β-Ga2O3 (space group #12), point defect Pb_Ga, charge 0, spin 1/2, on the Ga site with 6 O at a mean 2.00 Å, about Cs symmetry, nucleus: Ga with 6 O at 1.92 to 2.08 Å, 6.13 Å from the atom with the most spin, mean of 2 alike / DD-PBE0 on HSE06 geometries (remark: this charge is never the stable one) / quadrupole coupling eQVzz/h of ⁶⁹Ga 8.72 MHz / net spin on the atom (in its Voronoi cell) 0.001 electrons
wurtzite GaN (space group P63mc), Ca on Ga's site next to P on N's site, charge 0, spin 1/2, about C3v symmetry, nucleus: Ga with 4 N at 1.91 to 2.01 Å, 5.11 Å from the atom with the most spin, mean of 3 alike / r²SCAN on HSE06 geometries / quadrupole coupling eQVzz/h of ⁶⁹Ga 13.3 MHz / net spin on the atom (in its Voronoi cell) 0.001 electrons